Simulation summary

At the PET-OMat-S (machine-learned potential) level, MnCu<sub>4</sub>Zn<sub>5</sub> (space group P4/mmm) shows an enthalpy of formation of -0.07 eV per atom. According to HSE06, MgScAlTe<sub>4</sub> (space group I-4) has an enthalpy of formation of -0.90 eV per atom. According to HSE06, Hf<sub>5</sub>TaSiC<sub>3</sub> (space group P3m1) (remark: doubtful: it includes the strain energy of another functional's geometry) has an enthalpy of formation of -0.59 eV per atom. According to r2SCAN+rVV10, Sn2ZrSe5Te (space group P3m1) has an enthalpy of formation of -0.75 eV per atom. At the BEEF-vdW level, ZnTa<sub>2</sub>O<sub>6</sub> (space group P4<sub>2</sub>/mnm) shows an enthalpy of formation of -2.57 eV per atom. At the r²SCAN level, CaMg3Ti4N8 (space group P1) shows an enthalpy of formation of -1.55 eV per atom. According to r²SCAN, NiAu<sub>3</sub>In (space group I4mm) has an enthalpy of formation of 0.00 eV per atom. At the LDA level, V4Fe2NiPtSn4 (space group I-4) (remark: doubtful: it includes the strain energy of another functional's geometry) shows an enthalpy of formation of -0.13 eV per atom.